{"compound": "RuO₄ on Ru(0001)-(1×1)-H with H in fcc hollow sites", "system": "molecularly adsorbed at 0.99 per nm²", "method": "rev-vdW-DF2", "remark": "at best metastable, as a reacted form is lower in r2SCAN+rVV10", "shortest interfacial O-Ru bond, adsorbate O to substrate Ru [Å]": 2.23}